DFT results

Within r2SCAN, YMgCu4 (F-43m) is found to have a lattice parameter along the a axis of 7.168 Å. Within HSE06, wurtzite-type GaN with magnesium substituted on 4.17% and germanium on 4.17% of the cation sites (stress-free, one quasi-random Ga44Mg2Ge2N48 cell) (remark: not checked against measurements) is found to have a unit-cell edge length a of 3.189 Å and a lattice parameter c of 5.180 Å. zinc-blende Al0.67Sc0.33N co-doped with 2.08% Be on the cation sublattice and 2.08% O on the anion sublattice (stress-free, one quasi-random Al31Sc16BeN47O cell) was studied in LDA (remark: not checked against measurements), where its unit-cell edge length a equals 4.489 Å. ZB AlN containing 33.3% zinc and 16.7% vanadium (cation basis) (stress-free, one quasi-random Al24Zn16V8N48 cell) was studied in LDA (remark: not checked against measurements), where its unit-cell edge length a equals 4.407 Å.